{"formula": "CrMnIr6", "sg": "P4/mmm", "xc": "r²SCAN", "absorption of a small sphere in water (400 to 700 nm) [μm²/μm³]": 6.9, "absorption of a small sphere in water (700 to 1350 nm) [μm²/μm³]": 3.3}